First-principles data

crystal; space group; method; result
Pd14CuBi; Amm2; r2SCAN; total spin moment M_spin with spin–orbit coupling (SOC) 2.08 μB per formula unit
ZrFeCoP2; I-4m2, No. 119; r2SCAN; "elastic constant C11 337 GPa; elastic constant C12 78.8 GPa; elastic constant C13 145 GPa; elastic constant C33 326 GPa; elastic constant C44 107 GPa; elastic constant C66 99.3 GPa"
Ag7Ga2Al2; Imm2, No. 44; r2SCAN; "plasma frequency 6.03 eV; rms Fermi velocity ⟨v_F²⟩^(1/2) 9.63 ×10⁵ m/s; product of resistivity and mean free path 14.0 ×10⁻¹⁶ Ω m²; minimum plasma energy ħω_p 5.45 eV; ħω_p (max) 6.81 eV; resistivity–mean free path product along the best axis 11.5 ×10⁻¹⁶ Ω m²"
MgHgS2; P3m1, No. 156; r2SCAN; "elastic constant C11 82.8 GPa; elastic constant C12 50.1 GPa; elastic constant C13 42.0 GPa; elastic constant C33 94.0 GPa; elastic constant C44 14.6 GPa; elastic constant C14 0.0 GPa"
Co2CrSi Heusler alloy; -; r2SCAN; "elastic constant C11 326 GPa; elastic constant C12 205 GPa; elastic constant C44 174 GPa"
AgAu2Cd4; R-3m, No. 166; r2SCAN; density of states at the Fermi level with spin-orbit coupling 0.29 per eV per atom
potassium fluoroselenite; P21/m, No. 11; GW (G₀W₀@r2SCAN); "calculated Eg (direct) 6.91 eV; Z factor at the valence band edge 0.79; spectral weight of the quasiparticle peak at the CBM 0.83; calculated band gap with SOC 6.89 eV; calculated SOC-corrected minimum direct gap 6.91 eV"
Fr2TlInBr6; Fm-3m, No. 225; r2SCAN+rVV10; average electron effective mass 0.32 m0
ScNbSi; I4/mmm, No. 139; r2SCAN; "imaginary part of the interband dielectric function at 0.5 eV 90; imaginary part of the interband dielectric function at 0.75 eV 45; imaginary part of the interband dielectric function at 1 eV 26; imaginary part of the interband dielectric function at 1.25 eV 21; imaginary part of the interband dielectric function at 1.5 eV 20; imaginary part of the interband dielectric function at 2 eV 20"
Sr2Eu2P2O; I4/mmm; r2SCAN+rVV10; g(EF) 0.084 per eV per atom
Cs2FeTiS4; Fddd, No. 70; r2SCAN+rVV10; "average Bader charge of Cs 0.83 e; average Bader charge of Fe 0.99 e; average Bader charge of Ti 1.74 e; average Bader charge of S -1.10 e"
Mn3WO6; R3, No. 146; HSE06; calculated band gap 3.05 eV
Sc10Si3As3; P-62m, No. 189; r2SCAN; "abs. cross section per particle volume (small sphere in water, 400–700 nm) 15 μm²/μm³; abs. cross section per particle volume (small sphere in water, 700–1350 nm) 6.2 μm²/μm³"
Ba2NiSbN; P4/mmm; r2SCAN+rVV10; worst-axis ρ0λ 431 ×10⁻¹⁶ Ω m²
V5Mn4Co; P4/mmm, No. 123; r2SCAN; "number of electrons in occupied 3d states per V atom 3.9; band center ε_3d − EF of occupied V states -2.06 eV; number of electrons in occupied 3d states per Mn atom 5.8; band center ε_3d − EF of occupied Mn states -2.55 eV; number of electrons in occupied 3d states per Co atom 7.8; band center ε_3d − EF of occupied Co states -2.51 eV"
Ba4PdPtCl2; P2/m, No. 10; r2SCAN+rVV10; "λ at the reflectance dip 510 nm; reflectivity at the dip 19 %"
V4AuInC2; P-6m2, No. 187; r2SCAN; "plasma frequency 3.25 eV; rms Fermi velocity ⟨v_F²⟩^(1/2) 3.04 ×10⁵ m/s; product of resistivity and mean free path 15.2 ×10⁻¹⁶ Ω m²; minimum plasma energy ħω_p 2.79 eV; ħω_p (max) 3.45 eV; resistivity–mean free path product along the best axis 13.0 ×10⁻¹⁶ Ω m²"
Cs3Al2H9; P63/mmc, No. 194; r2SCAN shifted to the HSE06 gap; "RI at 589 nm (polarization ⊥ c) 1.75; index of refraction for c-polarized light (589 nm) 1.78"
LaPt3Si; I4mm, No. 107; r2SCAN; "electric field gradient Vzz at La 2.79 ×10²¹ V/m²; La-site field-gradient asymmetry parameter 0.00; size of the La NMR quadrupolar coupling CQ 13.9 MHz; highest NQR transition frequency for La 2.98 MHz; electric field gradient Vzz at Si -2.52 ×10²¹ V/m²; Si-site field-gradient asymmetry parameter 0.00"
CaIn2F6; C2/c, No. 15; r2SCAN; "size of the In NMR quadrupolar coupling CQ 361 MHz; highest NQR transition frequency for In 59.6 MHz"
Li4FeW3O12; P2; r2SCAN+U shifted to the HSE06 gap; "refractive index along the b axis at 589 nm 2.24; index of refraction at 11° to the a-axis for a wavelength of 589 nm 2.24; refractive index n for 589 nm light polarised at 11° to the c axis 2.32"
beta-CsBiS2; -; r2SCAN+rVV10; "size of the Bi NMR quadrupolar coupling CQ 342 MHz; highest NQR transition frequency for Bi 53.7 MHz"
tricalcium tungstate; R-3, No. 148; r2SCAN; "me* (∥ ab) 2.1 m0; electron m* (∥ c) 2.4 m0"
Sr2PdRhO6; C2/m, No. 12; r2SCAN; "μ0M 0.26 T; degree of spin polarisation at the Fermi energy -100 %"